First-principles data

Within optB88-vdW, PbGe2Si5 (Pmm2) (remark: doubtful: the gap is so narrow that the bands may be crossed or inverted) is found to have a calculated lowest direct band-gap energy E_dir of 0.330 eV.
Cu4SO3 (I-42m, #121) was studied in PBEsol+DMFT, where its largest persistent d-electron local moment in the paramagnet equals 0.054 Bohr magnetons, its max. d-shell μ_inst equals 0.592 Bohr magnetons and its quasiparticle mass enhancement 1/Z equals 1.084.
KRbTl2O2 (Cm, #8) (-0.8% equibiaxial strain in (010)) was studied in GGA-PBEsol (remark: without LO-TO splitting), where its maximum zone-center phonon frequency (no LO-TO splitting) equals 359 cm-1.
Within GGA-PBEsol, ordered PdIn0.5Al0.5 (P63/mmc, #194) is found to have a compression modulus of 139 GPa.
Zr2InN MAX phase (+0.75% equibiaxial strain in (0001)) was studied in GGA-PBEsol, where its lowest optical-branch frequency at the BZ center (negative for an imaginary mode) equals 66.49 cm-1.
Within HSE06, Sc2PbSnO6 (R-3, #148) is found to have a calculated band gap of 4.46 eV.
Within LDA, Zr3CN2 (P-3m1, #164) (at the lattice parameters of Ti3CN2) is found to have a density of states within about 0.2 eV of the Fermi energy of 0.249 states/eV per atom.
Y5Mg (P-6m2, #187) was studied in optB86b-vdW, where its density of states within about 0.2 eV of the Fermi energy equals 1.789 states/eV per atom.
Within PET-OMAD-S (machine-learned potential), fcc palladium is found to have a polycrystalline longitudinal sound velocity of 4.526 km/s, a polycrystalline shear wave velocity of 1.631 km/s and a Debye temperature derived from elastic moduli of 226.0 K. As measured, it has a longitudinal speed of sound of 4540 m/s (fcc, 293 K), a transverse speed of sound of 1900 m/s (fcc) and a Debye temperature of 275 K.
Within r²SCAN, magnesium molybdate (MgMoO4) (P21/c, #14) (remark: without LO-TO splitting) is found to have a maximum zone-center phonon frequency (no LO-TO splitting) of 1017 cm-1.
Within PET-OMat-S (machine-learned potential), CdHgZn2S4 (Amm2, #38) is found to have a polycrystalline shear modulus in the Voigt-Reuss-Hill approximation of 24.21 GPa, an E_Hill of 63.91 GPa, a Voigt-Reuss-Hill Poisson ratio ν_VRH of 0.320, a polycrystalline longitudinal sound velocity of 4.225 km/s, a polycrystalline shear wave velocity of 2.174 km/s and a Debye temperature derived from elastic moduli of 254.2 K.
Within mTASK, Na2ThSb2 (P-3m1) is found to have a conduction-band effective mass of 0.77 m_e.
CsKAg2ZrS4 (P2, #3) (+2.4% equibiaxial strain in (010)) was studied in r²SCAN (remark: without LO-TO splitting), where its maximum zone-center phonon frequency (no LO-TO splitting) equals 368 cm-1.
NaLuRuH6 (F-43m, #216) was studied in GGA-PBEsol, where its static dielectric constant equals 12.6.
Within PET-OMat-S (machine-learned potential), ordered Mg0.2Cd0.8Te (I-4m2, #119) (-2% equibiaxial strain in (001)) is found to have a lowest optical-branch frequency at the BZ center (negative for an imaginary mode) of 28.10 cm-1.
AlInGa4P4Sb2 (P1, #1) was studied in r²SCAN, where its mh* (harmonic average over directions) equals 0.190 m_e, its largest normal-mode wavenumber at the simulation cell's Brillouin-zone center equals 414.9 cm-1 and its mixing energy relative to InGa2P2Sb and AlGa2P2Sb in the Cm structure equals 2.266 meV per atom.
Within MACE-MPA-0 (machine-learned potential), Mn2Co4Al3In3 (I4/mmm, #139) is found to have a ΔEf of -0.09 eV per atom.
Within MACE-MPA-0 (machine-learned potential), Ba2Al3GaO8 (P1, #1) is found to have a compression modulus of 80 GPa.
Within GGA-PBEsol, NiPt5Cu4Ga2 (C2/m, #12) (pressure: 4 GPa) is found to have a density of states within about 0.4 eV of the Fermi energy of 0.443 states/eV per atom.
Within r²SCAN, Y2NiZnSi2 (Pmm2) (at 10 GPa) (remark: doubtful: the cell's symmetry or starting geometry may have kept it from a lower structure) is found to have a lattice parameter a of 4.002 Å, a unit-cell edge length b of 3.697 Å, a unit cell dimension c of 6.943 Å, a theoretical density of 5.788 g/cc, a mean nearest-neighbor separation of 2.488 Å and a shortest bond length from Zn to its first coordination sphere of 2.351 Å.
Ti3NiN (Cmcm, #63) was studied in PET-OMat-S (machine-learned potential), where its polycrystalline shear modulus in the Voigt-Reuss-Hill approximation equals 81.87 GPa, its E_Hill equals 211.4 GPa, its Voigt-Reuss-Hill Poisson ratio ν_VRH equals 0.291, its polycrystalline longitudinal sound velocity equals 7.051 km/s, its polycrystalline shear wave velocity equals 3.829 km/s and its Debye temperature derived from elastic moduli equals 542.8 K.
Within SevenNet-0 (machine-learned potential), CdRhNiPb (F-43m) is found to have a lowest optical-branch frequency at the BZ center (negative for an imaginary mode) of 70.55 cm-1.
Within GAM, PbSnSSe (P2/m, #10) (-1.5% [100] uniaxial strain, lateral dimensions fixed) is found to have an elastic strain energy of 1.683 meV per atom and a uniaxial stress (tension positive) of -1.162 GPa.
Within PET-OMAD-S (machine-learned potential), Al4PAs2Sb (Pmm2, #25) is found to have a compression modulus of 66 GPa.